DFT results

| Formula | Space group | Case | Functional | Remark | Result |
|---|---|---|---|---|---|
| hexagonal Cr3GaC2 | P63/mmc, hexagonal | - | HSE | doubtful: it includes the strain energy of another functional's geometry | formation energy from the elements 0.21 eV atom⁻¹ |
| rhombohedral TiAlO3 | R-3, rhombohedral | +0.5% biaxial strain in the (0001) plane | GGA-PBEsol | - | magnetization M 0.20 μ_B/atom |